Crystal & Symmetry & System & Functional & Result \\
\hline
TiOsSi & Ima2 & r2SCAN structure, axes c < a < b & r2SCAN meta-GGA & ballistic conductance per area (across the (001) plane) 0.140 ×10¹⁵ S/m²; ballistic conductance per area (across the (100) plane) 0.272 ×10¹⁵ S/m²; ballistic conductance per area (across the (010) plane) 0.125 ×10¹⁵ S/m²; ballistic conductance per area (across the (110) plane) 0.254 ×10¹⁵ S/m²; ballistic conductance per area (across the (101) plane) 0.219 ×10¹⁵ S/m²; ballistic conductance per area (across the (011) plane) 0.146 ×10¹⁵ S/m² \\
BaAl2 & Fd-3m & r2SCAN structure & r2SCAN+SOC & ballistic conductance per area (across the (001) plane) 0.495 ×10¹⁵ S/m²; ballistic conductance per area (across the (110) plane) 0.504 ×10¹⁵ S/m²; ballistic conductance per area (across the (111) plane) 0.505 ×10¹⁵ S/m² \\